## clean Mo(110) surface, one impact of a neutral 25 eV Ar atom, incident perpendicular to a 0 K slab, targeted 0.1 Å from the uppermost Mo atom, undeflected path passing 0.10 Å from a top Mo atom and 1.47 Å from one 2.1 Å below the top, depths positive below and negative above the uppermost host atom
r2SCAN molecular dynamics results
remark: one trajectory, not a mean
r(projectile–nearest atom) at t = 1.2 fs: 4.17 Å
r(projectile–nearest atom) at t = 7.1 fs: 3.52 Å
r(projectile–nearest atom) at t = 13 fs: 2.87 Å
r(projectile–nearest atom) at t = 19 fs: 2.22 Å
r(projectile–nearest atom) at t = 25.5 fs: 1.62 Å
r(projectile–nearest atom) at t = 28.5 fs: 1.52 Å

## a-SiO2 with an areal Si-CH3 density of 4.1 per nm², one impact of a neutral 25 eV Ar atom, incidence angle 0° from the normal, closest approach of the incident line 0.98 Å to H 1.2 Å up and 1.54 Å to H 1.4 Å up from the top, substrate temperature 0 K, depths taken below the uppermost host atom, with negative values above it
r2SCAN molecular dynamics results
remark: one trajectory, not a mean; a learned potential made the glass
r(projectile–nearest atom) at t = 45.2 fs: 1.90 Å
r(projectile–nearest atom) at t = 47.5 fs: 1.87 Å
r(projectile–nearest atom) at t = 124 fs: 3.09 Å
r(projectile–nearest atom) at t = 255.5 fs: 2.98 Å
r(projectile–nearest atom) at t = 389.3 fs: 2.21 Å
r(projectile–nearest atom) at t = 567.9 fs: 3.22 Å

## clean Al(100) surface, one impact of a neutral 25 eV Ar atom, θ = 0° from the surface normal, impact parameters b_1 = 1.06 Å and b_2 = 1.96 Å (both top-layer Al), T_slab = 0 K, depth = 0 at the topmost host atom, negative above
r2SCAN molecular dynamics results
remark: one trajectory, not a mean
r(projectile–nearest atom) at t = 36 fs: 2.03 Å
r(projectile–nearest atom) at t = 49.9 fs: 2.14 Å
r(projectile–nearest atom) at t = 131.7 fs: 3.22 Å
r(projectile–nearest atom) at t = 201.9 fs: 3.59 Å
r(projectile–nearest atom) at t = 229.1 fs: 3.71 Å
r(projectile–nearest atom) at t = 283.7 fs: 4.24 Å

## (2×1)-reconstructed Si0.5Ge0.5(100) surface with every dimer atom capped by a single Cl, one impact of a neutral 50 eV Ar atom, 75° from the surface normal, b = 1.85 Å from Cl (1.9 Å above the top) and b = 1.08 Å from Cl (2.0 Å above the top), T_slab = 0 K, depth below the uppermost host atom, negative above
r2SCAN molecular dynamics results
remark: one trajectory, not a mean
r(projectile–nearest atom) at t = 180.9 fs: 3.92 Å

## reorganized amorphous Si3N4 network with fluorine and NH present, one impact of a neutral 25 eV Br atom, θ_i = 0°, b = 1.77 Å from H at +0.7 Å and 1.30 Å from N at 0 Å relative to the top, T_slab = 0 K, depth positive below the host's top atom and negative above
r2SCAN molecular dynamics results
remark: one trajectory, not a mean; a learned potential made the glass
r(projectile–nearest atom) at t = 47.3 fs: 1.77 Å
r(projectile–nearest atom) at t = 67.6 fs: 2.15 Å
r(projectile–nearest atom) at t = 148 fs: 2.31 Å
r(projectile–nearest atom) at t = 269.7 fs: 2.74 Å
r(projectile–nearest atom) at t = 390.7 fs: 2.80 Å
r(projectile–nearest atom) at t = 470.8 fs: 3.10 Å

## unsupported ML h-BN, one impact of a neutral 15 eV Ar atom, polar angle 0°, aim 0.1 Å from highest B, trajectory clearing a top B by 0.10 Å and a top N by 1.38 Å, T_slab = 0 K, depth origin at the host's highest atom, positive downward
r2SCAN molecular dynamics results
remark: one trajectory, not a mean
r(projectile–nearest atom) at t = 1.3 fs: 3.49 Å
r(projectile–nearest atom) at t = 8.9 fs: 2.84 Å
r(projectile–nearest atom) at t = 16.6 fs: 2.22 Å
r(projectile–nearest atom) at t = 26.2 fs: 1.62 Å
r(projectile–nearest atom) at t = 29.8 fs: 1.54 Å
r(projectile–nearest atom) at t = 61.9 fs: 2.97 Å

## W(110) surface, bare before 14.2 F per nm² were added, one impact of a neutral 25 eV Ar atom, incidence angle 0° from the normal, closest approach of the incident line 1.68 Å to F 1.6 Å up and 1.37 Å to F 1.3 Å up from the top, substrate temperature 0 K, depths taken below the uppermost host atom, with negative values above it
r2SCAN molecular dynamics results
remark: one trajectory, not a mean
r(projectile–nearest atom) at t = 44.2 fs: 1.99 Å
r(projectile–nearest atom) at t = 63.5 fs: 1.98 Å
r(projectile–nearest atom) at t = 77.5 fs: 2.39 Å
r(projectile–nearest atom) at t = 90.9 fs: 2.67 Å
r(projectile–nearest atom) at t = 103.8 fs: 3.07 Å
r(projectile–nearest atom) at t = 116.7 fs: 3.44 Å

## bare amorphous Al2O3, one impact of a neutral 25 eV H atom, incident along the normal, aimed at a point 0.1 Å from the highest Al atom, on a line that passes 0.10 Å from Al 0.5 Å below the top and 1.69 Å from O at the top, slab at 0 K, depths below the host's highest atom, negative above it
r2SCAN molecular dynamics results
remark: one trajectory, not a mean; a learned potential made the glass
r(projectile–nearest atom) at t = 0.1 fs: 3.15 Å
r(projectile–nearest atom) at t = 1 fs: 2.52 Å
r(projectile–nearest atom) at t = 1.9 fs: 1.89 Å
r(projectile–nearest atom) at t = 2.9 fs: 1.27 Å
r(projectile–nearest atom) at t = 4.1 fs: 0.69 Å
r(projectile–nearest atom) at t = 4.5 fs: 0.74 Å